Task: estimate the r2SCAN+U+rVV10 result for α-copper metavanadate (P-1, no. 2).
Answer: computed E_g^dir 2.01 eV

Task: estimate the r²SCAN result for tetragonal ZnCo4Fe3 (P4/mmm, no. 123).
Answer: largest atomic magnetic moment 2.99 μB, magnetisation μ_0M 1.88 T, magnitude of the spin polarization at the Fermi level 52 % and E(lowest non-FM order) − E(FM) 230 meV per magnetic atom

Q: What does r2SCAN+rVV10 give for monoclinic ScCsTe4 (C2/m, no. 12)?
A: The E_f is -0.94 eV per atom.

Q: What does a search for surface states (r2SCAN) give for monoclinic AuAgRaGeS4 (C2, no. 5)?
A: The computed portion of the bandgap spanned by surface states is 0.00 eV, the computed in-gap extent of occupied surface states above the bulk VBM is 0.00 eV and the computed extension of empty surface states into the gap from the conduction band edge is 0.00 eV.

Q: What does r²SCAN give for orthorhombic PtNiMo (Pmmn, no. 59) (remark: with spin-orbit coupling)?
A: The energy relative to competing phases is 54 meV per atom.

Task: estimate the r²SCAN result for monoclinic Nb5N6 (C2/m, no. 12).
Answer: theoretical density 7.41 g/cm³, energy relative to competing phases 68 meV per atom, cohesive energy of the solid 6.75 eV per atom and electronic density of states at the Fermi level N(E_F) 0.40 per eV per atom

Task: estimate the r2SCAN+rVV10 result for cubic CuCsTe (P2_13, no. 198).
Answer: computed E_g^dir 1.72 eV

Task: estimate the r²SCAN result for hexagonal Sn5Ta4Ti8C8 (P-6m2, no. 187).
Answer: computed VBM–CBM gap 0.00 eV

Task: estimate the r²SCAN result for tetragonal Al4FeMn (P4/mmm, no. 123).
Answer: rigidity modulus 91 GPa and Young modulus 216 GPa

Task: estimate the r2SCAN+rVV10 result for tetragonal Th2O3Te (P4/nmm, no. 129).
Answer: computed E_g^dir 1.26 eV

Q: What does r2SCAN+rVV10 give for orthorhombic PoO4Te (Pca2_1, no. 29)?
A: The magnetization M is 0.00 μ_B/atom.

Q: What does r²SCAN give for hexagonal NaZr4Al3C5Bi2 (P-6m2, no. 187)?
A: The atomic volume is 15.8 A^3/atom.

Q: What does r2SCAN+rVV10 give for HfSnO4 (Cmmm)?
A: The magnetization M is 0.00 μ_B/atom.

Q: What does GGA-PBEsol give for trigonal AlZn2 (P-3m1, no. 164)?
A: The rigidity modulus is 29 GPa and the Young modulus is 78 GPa.

Q: What does r²SCAN give for Sc4Co7Ge6 (Im-3m)?
A: The theoretical density is 7.18 g/cm³, the energy relative to competing phases is -27 meV per atom, the cohesive energy of the solid is 4.80 eV per atom and the electronic density of states at the Fermi level N(E_F) is 0.30 per eV per atom.

Q: What does r²SCAN give for tetragonal zinc cyanamide (P4_122, no. 91)?
A: The magnetization M is 0.00 μ_B/atom.